Bi replacing Pb at the 180° (100) DW in tetragonal-phase PbTiO<sub>3</sub>, a and b constrained to SrTiO<sub>3</sub> substrate values, total defect charge q = +1, defect at x, y, z = (0, 0, 0) in the non-polar parent phase cell, one per 65 Å² of wall area / r2SCAN+rVV10 (remark: not checked against measurements; uncorrected for its images' field, which can attract the wall) / binding energy to the wall (positive if they attract) 0.012 eV / size of its energy difference between the two domains 0.001 eV
Al<sub>2</sub>SiO<sub>5</sub> with an amorphous structure, one Ar atom, deepest energy well in a single cell, centered 2.91 Å from the closest atom of the undisturbed matrix, with a closest contact of 3.00 Å between Ar and O / PBE0-D3(BJ) on r2SCAN+rVV10 geometries (remark: not checked against measurements; a learned potential made the glass; bonds of the glass change) / solution energy (from the free gas, negative if bound) -0.18 eV
gaseous Mo(CO)4(PMe3)⁺, doublet, cation of: tetracarbonyl(trimethylphosphine)molybdenum / ωB97X-D3(BJ) / shortest Mo-C distance (center to ligand) 1.994 Å / longest Mo-C distance (center to ligand) 2.123 Å / Mo-P distance 2.495 Å / smallest C-Mo-C angle 90 degrees / largest C-Mo-C angle 177 degrees / smallest C-Mo-P angle 85 degrees
β-Si<sub>3</sub>N<sub>4</sub>(0001) with a NH<sub>2</sub> coverage of 6.0 nm⁻² and a NH coverage of 6.0 nm⁻², etch step (*N)2(*NH)SiF + H(g) → (*N)2SiF• + *NH2 (H• breaking the Si-N back bond (to *NH), from the N side), 1.50 nm² slab cell / RPBE//r2SCAN+rVV10 (remark: not checked against measurements) / adsorption energy before reaction (negative if bound) 0.11 eV
Rh_W in a-W<sub>2</sub>N, averaged over sites / PBEsol on r2SCAN geometries (remark: not checked against measurements; a learned potential made the glass; sites were chosen for an easy hop of the host's atom) / binding energy to a neighbouring W vacancy (positive if they attract) 0.07 eV / barrier to hop into a neighbouring W vacancy 1.57 eV / activation energy of the vacancy hop relative to W's own (barrier difference less binding) -0.09 eV
a single Ag adatom on Al(111) / DFT (PBEsol) (remark: the same calculation in r2SCAN+rVV10 missed its lab check on metal adatoms) / adsorption energy from the free atom (negative if bound) -2.504 eV
amorphous HfO<sub>2</sub> sandwiched between TiN(001) electrodes, Ti atom (bonded to 5 N at 2.03 to 2.14 Å; 2.1 Å from the defect's centre; in the electrode's outer plane) at an O vacancy (2.0 Å into the amorphous HfO2 from the electrode's outer plane) in a stack / LAK ΔSCF on r2SCAN geometries (remark: atoms' shifts narrowly missed their lab check; one small model of the interface; the stack has a lower, rebuilt form) / core-level Ti 2p3/2 binding energy (from the Fermi level, calibrated to one measured line) 454.73 eV / core-level Ti 2p binding-energy shift (relative to the mean line inside the electrode without the defect) -0.32 eV
clean (110) surface of tungsten, reaction BuPO3H2 → O2P(OH)Bu* + H* (by O-H scission; BuPO3H2 = butylphosphonic acid), in-plane cell area 1.13 nm², pressure of the gas 10 Pa / transition-state theory on rev-vdW-DF2//r2SCAN+rVV10 (remark: this method missed its lab check on sticking probabilities) / log10 of the net rate per site in s⁻¹, ignoring competing reactions (150 °C) 4.3 / log10 of the net rate per site in s⁻¹, ignoring competing reactions (250 °C) 4.3 / log10 of the net rate per site in s⁻¹, ignoring competing reactions (350 °C) 4.3 / log10 of the net rate per site in s⁻¹, ignoring competing reactions (450 °C) 4.2
missing O atom with Cl added, near the boundary of amorphous SiO<sub>2</sub> on amorphous InGaZnO<sub>4</sub>, 0.7 Å into the a-InGaZnO<sub>4</sub> from interface 2 / hybrid DFT (HSE06) (remark: one site in one model; shallow levels aren't counted) / stable charge across the gap of amorphous InGaZnO4 1 e
Ti_Mo defect in a free-standing 2H-MoS<sub>2</sub> monolayer / r2SCAN+rVV10+SOC (remark: such values missed their lab check) / transition level above valence band (-1/-2) 1.68 eV / transition level below conduction band (-1/-2) 0.05 eV / transition level relative to the vacuum level (-1/-2) -4.44 eV
reaction NH<sub>2</sub>OH + Si(NH<sub>2</sub>)<sub>3</sub>(N(SiH<sub>3</sub>)<sub>2</sub>) → Si(NH<sub>2</sub>)<sub>3</sub>(ONH<sub>2</sub>) + SiH<sub>3</sub>(NHSiH<sub>3</sub>) in aqueous solution, solutes in molecular (undissociated) form, 1 M in pure water, implicit solvation only / ωB97M-V/C-PCM//B3LYP-D4 (remark: checked against only a few measurements) / Gibbs energy of reaction at 25 °C -28.0 kJ/mol
P63mc GaN containing 2.7×10²¹ cm⁻³ of Sn_Ga substitutional defects (6.25% of Ga sites), neutral dopants arranged periodically, fixed undoped r2SCAN cell, without spin-orbit interaction / DFT (r2SCAN) (remark: the same calculation in HSE06 missed its lab check; the Fermi level is uncertain) / Fermi level above the valence band edge 3.808 eV / rise of the absorption edge 1.807 eV
gaseous Ge(OH)(hfac), name: (hexafluoroacetylacetonato)(hydroxo)germanium / ωB97M-V//ωB97X-D3(BJ) / change in the cation's energy on relaxing from the neutral's geometry -0.81 eV / change in the anion's energy on relaxing from the neutral's geometry -0.67 eV
TiCl(NH<sub>2</sub>)<sub>2</sub>⁻ formation by electron attachment to gas-phase TiCl<sub>2</sub>(NH<sub>2</sub>)<sub>2</sub> with loss of a neutral chlorine atom / r2SCAN-D4//ωB97X-D3(BJ) (remark: not checked against measurements; a ground state's spin is unsure) / thermochemical threshold energy at 0 K 4.08 eV
Ru(EtCp)2 adsorbed on TiN(111), with a full layer of O in the places of the next N, coverage 0.68 per nm², intact / r2SCAN+rVV10 (remark: an idealized termination; a bond of the surface opens) / shortest bond from adsorbate Ru to surface Ti 2.77 Å / largest change in Ru-C bond length on adsorption 0.046 Å / largest change in C-C bond length on adsorption 0.012 Å
P63mc ZnO containing 1.2×10²¹ cm⁻³ of Mo_Zn substitutional defects (2.78% of Zn sites), periodic impurity array (q = 0), undoped r2SCAN latt. params., site sym. 3m, w/o SOC / HSE06 on r2SCAN geometries (remark: not checked against measurements) / dopant scattering potential for electrons (rms matrix element times cell volume, between states 0.60 Å⁻¹ apart and 1.05 eV from the band edge) 9 eV Å³